* Y$_6$Bi$_3$Sb$_2$Se (#12): r²SCAN+rVV10 interband ε2 (3 eV) 12, interband ε2 (5 eV) 9.6
* Y$_3$HfAl$_8$ (#160): DFT (r2SCAN) interband ε2 (0.5 eV) 36, interband ε2 (0.75 eV) 31, interband ε2 (1 eV) 29, interband ε2 (1.25 eV) 29, interband ε2 (1.5 eV) 37, interband ε2 (2 eV) 38
* TiP-type hafnium phosphide: DFT (r2SCAN) interband ε2 (0.5 eV) 47, interband ε2 (0.75 eV) 38, interband ε2 (1 eV) 33, interband ε2 (1.25 eV) 30, interband ε2 (1.5 eV) 28, interband ε2 (2 eV) 20
* CaBe$_2$Ge$_2$ (#129): DFT (r2SCAN) interband ε2 (0.5 eV) 14, interband ε2 (0.75 eV) 14, interband ε2 (1 eV) 19, interband ε2 (1.25 eV) 11, interband ε2 (1.5 eV) 9.1, interband ε2 (2 eV) 8.6
* Li3Al2 (R-3m): DFT (r2SCAN) interband ε2 (3 eV) 25, interband ε2 (5 eV) 2.9
* SrNiGe$_2$ (#166): DFT (r2SCAN) interband ε2 (0.5 eV) 16, interband ε2 (0.75 eV) 19, interband ε2 (1 eV) 13, interband ε2 (1.25 eV) 13, interband ε2 (1.5 eV) 16, interband ε2 (2 eV) 11
* Sc$_3$InO (#63): DFT (r2SCAN) interband ε2 (0.5 eV) 27, interband ε2 (0.75 eV) 24, interband ε2 (1 eV) 23, interband ε2 (1.25 eV) 21, interband ε2 (1.5 eV) 22, interband ε2 (2 eV) 20
* La$_7$BiSb$_2$N$_2$ (#139): r²SCAN+rVV10 interband ε2 (3 eV) 11, interband ε2 (5 eV) 9.0
* CuTi$_4$N$_2$S (#187): DFT (r2SCAN) interband ε2 (3 eV) 12, interband ε2 (5 eV) 8.1
* Sr$_2$Pd$_4$AuAs$_3$ (#115): DFT (r2SCAN) interband ε2 (3 eV) 7.2, interband ε2 (5 eV) 6.2
* Mg2Pd2Al3 (C2/m): DFT (r2SCAN) interband ε2 (3 eV) 11, interband ε2 (5 eV) 4.9
* Au$_3$Ge$_2$Sb$_2$ (#12): DFT (r2SCAN) interband ε2 (0.5 eV) 74, interband ε2 (0.75 eV) 59, interband ε2 (1 eV) 41, interband ε2 (1.25 eV) 34, interband ε2 (1.5 eV) 30, interband ε2 (2 eV) 23
* Mg$_5$Rh$_2$AgIn$_2$ (#127): DFT (r2SCAN) interband ε2 (0.5 eV) 83, interband ε2 (0.75 eV) 63, interband ε2 (1 eV) 56, interband ε2 (1.25 eV) 33, interband ε2 (1.5 eV) 23, interband ε2 (2 eV) 18
* CaNi5Zn7 (Imm2): DFT (r2SCAN) interband ε2 (3 eV) 14, interband ε2 (5 eV) 4.1
* ScCu$_2$As$_2$ (#164): DFT (r2SCAN) interband ε2 (3 eV) 13, interband ε2 (5 eV) 5.7
* Au2ZnSn2 (P21/m): DFT (r2SCAN) interband ε2 (3 eV) 9.8, interband ε2 (5 eV) 4.1
* CaLaSn (I4/mmm): DFT (r2SCAN) interband ε2 (0.5 eV) 18, interband ε2 (0.75 eV) 14, interband ε2 (1 eV) 12, interband ε2 (1.25 eV) 22, interband ε2 (1.5 eV) 21, interband ε2 (2 eV) 17
* Cs2BiTe3 (Cmcm): r²SCAN+rVV10 interband ε2 (0.5 eV) 0.00, interband ε2 (0.75 eV) 0.00, interband ε2 (1 eV) 0.13, interband ε2 (1.25 eV) 4.7, interband ε2 (1.5 eV) 5.7, interband ε2 (2 eV) 3.0
* Cu5S4 (I-42m): DFT (r2SCAN) interband ε2 (0.5 eV) 44, interband ε2 (0.75 eV) 12, interband ε2 (1 eV) 4.8, interband ε2 (1.25 eV) 2.7, interband ε2 (1.5 eV) 1.5, interband ε2 (2 eV) 0.68
* Hf5Sn3Se (P63/mcm): DFT (r2SCAN) interband ε2 (0.5 eV) 48, interband ε2 (0.75 eV) 50, interband ε2 (1 eV) 35, interband ε2 (1.25 eV) 25, interband ε2 (1.5 eV) 21, interband ε2 (2 eV) 19
* PdZn$_3$ (#59): DFT (r2SCAN) interband ε2 (0.5 eV) 48, interband ε2 (0.75 eV) 24, interband ε2 (1 eV) 22, interband ε2 (1.25 eV) 22, interband ε2 (1.5 eV) 22, interband ε2 (2 eV) 11
* ScPd$_2$Si$_2$ (#129): DFT (r2SCAN) interband ε2 (3 eV) 13, interband ε2 (5 eV) 6.3
* BaAu$_6$Al (#166): DFT (r2SCAN) interband ε2 (0.5 eV) 95, interband ε2 (0.75 eV) 39, interband ε2 (1 eV) 19, interband ε2 (1.25 eV) 22, interband ε2 (1.5 eV) 19, interband ε2 (2 eV) 21
* B2 NiZn: DFT (r2SCAN) interband ε2 (0.5 eV) 24, interband ε2 (0.75 eV) 20, interband ε2 (1 eV) 17, interband ε2 (1.25 eV) 19, interband ε2 (1.5 eV) 18, interband ε2 (2 eV) 14
* Sr$_2$RhAg (#38): DFT (r2SCAN) interband ε2 (3 eV) 9.7, interband ε2 (5 eV) 2.2
* MgHfAu4 (C2/m): DFT (r2SCAN) interband ε2 (3 eV) 12, interband ε2 (5 eV) 8.9
* YMgZn$_{10}$ (#47): DFT (r2SCAN) interband ε2 (3 eV) 20, interband ε2 (5 eV) 4.5
* WMoTeSe$_2$S (#156): r²SCAN+rVV10 interband ε2 (3 eV) 15, interband ε2 (5 eV) 14
* LaMg$_4$Ag$_5$ (#123): DFT (r2SCAN) interband ε2 (0.5 eV) 103, interband ε2 (0.75 eV) 50, interband ε2 (1 eV) 28, interband ε2 (1.25 eV) 19, interband ε2 (1.5 eV) 16, interband ε2 (2 eV) 16
* Pd$_3$Ag$_2$Ga (#65): DFT (r2SCAN) interband ε2 (0.5 eV) 53, interband ε2 (0.75 eV) 34, interband ε2 (1 eV) 24, interband ε2 (1.25 eV) 23, interband ε2 (1.5 eV) 19, interband ε2 (2 eV) 13
* Sc4SnTe4 (C2/m): r²SCAN+rVV10 interband ε2 (0.5 eV) 6.2, interband ε2 (0.75 eV) 2.8, interband ε2 (1 eV) 6.9, interband ε2 (1.25 eV) 15, interband ε2 (1.5 eV) 15, interband ε2 (2 eV) 11
* SrLa$_2$Se$_3$ (#164): r²SCAN+rVV10 interband ε2 (3 eV) 1.7, interband ε2 (5 eV) 7.5